Simulation summary

rutile GeO2 [P42/mnm, no. 136], Ru interstitial migration, path: the lowest for long-range travel along one line, charge +2 by hybrid DFT (HSE06) (remark: a rival form or path lies close; not checked against measurements) -> migration volume (positive if pressure raises the barrier) 4.9 Å³, slope of the migration barrier with tensile biaxial strain in the (001) plane 12 meV/%, slope of the migration barrier with tensile strain under uniaxial stress along [100] (minimum over orientations) -51 meV/%, slope of the migration barrier with tensile strain under uniaxial stress along [100] (maximum over orientations) 57 meV/%
beta-SiC, Ge interstitial migration, path: the lowest for long-range travel, charge 0 by DFT (r2SCAN) (remark: a rival form or path lies close; not checked against measurements) -> migration volume (positive if pressure raises the barrier) -4.8 Å³, slope of the migration barrier with tensile biaxial strain in the (001) plane (minimum over orientations) 69 meV/%, slope of the migration barrier with tensile biaxial strain in the (001) plane (maximum over orientations) 136 meV/%, slope of the migration barrier with tensile strain under uniaxial stress along [110] (minimum over orientations) -100 meV/%, slope of the migration barrier with tensile strain under uniaxial stress along [110] (maximum over orientations) 176 meV/%
alpha-Ti [P63/mmc], Sn migration by the vacancy mechanism, path: the lowest for long-range travel within one plane, on Ti's site, paired with a vacancy of Ti by RPBE (remark: a rival form or path lies close; the same calculation in PBEsol missed its lab check) -> migration volume (positive if pressure raises the barrier) -1.4 Å³, slope of the migration barrier with tensile biaxial strain in the (001) plane 7 meV/%, slope of the migration barrier with tensile strain under uniaxial stress along [100] (minimum over orientations) -37 meV/%, slope of the migration barrier with tensile strain under uniaxial stress along [100] (maximum over orientations) 69 meV/%
zinc-blende GaAs [F-43m, no. 216], Mn interstitial migration, path: the lowest for long-range travel, charge +2 by DFT (r2SCAN) (remark: this method missed its lab check) -> migration volume (positive if pressure raises the barrier) 3.7 Å³, slope of the migration barrier with tensile biaxial strain in the (001) plane -19 meV/%, slope of the migration barrier with tensile strain under uniaxial stress along [110] (minimum over orientations) -17 meV/%, slope of the migration barrier with tensile strain under uniaxial stress along [110] (maximum over orientations) -2 meV/%
ZB InP, Al interstitial migration, path: the lowest for long-range travel, charge +3 by DFT (PBEsol) (remark: the same calculation in r2SCAN missed its lab check) -> migration volume (positive if pressure raises the barrier) -7.4 Å³, slope of the migration barrier with tensile biaxial strain in the (001) plane (minimum over orientations) 0 meV/%, slope of the migration barrier with tensile biaxial strain in the (001) plane (maximum over orientations) 41 meV/%, slope of the migration barrier with tensile strain under uniaxial stress along [110] (minimum over orientations) -9 meV/%, slope of the migration barrier with tensile strain under uniaxial stress along [110] (maximum over orientations) 32 meV/%
HfZrO4 [Pc], Li migration by the interstitial mechanism, an ordered alloy, path: the lowest for long-range travel along one line, charge +1 by DFT (PBEsol) (remark: a rival form or path lies close; not checked against measurements) -> migration volume (positive if pressure raises the barrier) 0.1 Å³, slope of the migration barrier with tensile biaxial strain in the (001) plane -13 meV/%, slope of the migration barrier with tensile strain under uniaxial stress along [100] -15 meV/%
Si-I, Zn interstitial migration, path: the lowest for long-range travel, charge +2 by hybrid DFT (HSE06) (remark: the same calculation in r2SCAN missed its lab check) -> migration volume (positive if pressure raises the barrier) 3.6 Å³, slope of the migration barrier with tensile biaxial strain in the (001) plane -28 meV/%, slope of the migration barrier with tensile strain under uniaxial stress along [110] (minimum over orientations) -22 meV/%, slope of the migration barrier with tensile strain under uniaxial stress along [110] (maximum over orientations) -5 meV/%
wurtzite AlN [P63mc, no. 186], N-vacancy-assisted migration of N-site C, path: the lowest for long-range travel within one plane, charge 0 by hybrid DFT (HSE06) (remark: a rival form or path lies close; not checked against measurements) -> migration volume (positive if pressure raises the barrier) 5.1 Å³, slope of the migration barrier with tensile biaxial strain in the (001) plane -29 meV/%, slope of the migration barrier with tensile strain under uniaxial stress along [100] (minimum over orientations) -33 meV/%, slope of the migration barrier with tensile strain under uniaxial stress along [100] (maximum over orientations) 24 meV/%
InGaZnO4 [P2/m], Au migration by the interstitial mechanism, with its cations ordered, path: the lowest for long-range travel along one line, charge +1 by DFT (r2SCAN) (remark: depends on the cell's size; a rival form or path lies close; not checked against measurements) -> migration volume (positive if pressure raises the barrier) -3.8 Å³, slope of the migration barrier with tensile biaxial strain in the (001) plane 146 meV/%, slope of the migration barrier with tensile strain under uniaxial stress along [100] 104 meV/%
wurtzite GaN [P63mc], Ag migration by the interstitial mechanism, path: the lowest for long-range travel within one plane, charge +1 by DFT (PBEsol) (remark: a rival form or path lies close; not checked against measurements) -> migration volume (positive if pressure raises the barrier) 0.2 Å³, slope of the migration barrier with tensile biaxial strain in the (001) plane -50 meV/%, slope of the migration barrier with tensile strain under uniaxial stress along [100] (minimum over orientations) -22 meV/%, slope of the migration barrier with tensile strain under uniaxial stress along [100] (maximum over orientations) -6 meV/%
sapphire (Al2O3), Ag interstitial migration, path: the lowest for long-range travel, charge +2 by hybrid DFT (HSE06) (remark: a rival form or path lies close; not checked against measurements) -> migration volume (positive if pressure raises the barrier) 4.9 Å³
baddeleyite-type HfO2, O-vacancy-assisted migration of O-site S, path: the lowest for long-range travel within one plane, charge +2 by DFT (r2SCAN) (remark: a rival form or path lies close; not checked against measurements) -> migration volume (positive if pressure raises the barrier) 3.2 Å³, slope of the migration barrier with tensile biaxial strain in the (001) plane -8 meV/%, slope of the migration barrier with tensile strain under uniaxial stress along [100] 44 meV/%